Simulation summary

Fe2CoPt3Ni2 (No. 42) by GGA-PBEsol => Co–neighbour distance averaged over the 12 closest atoms 2.608 Å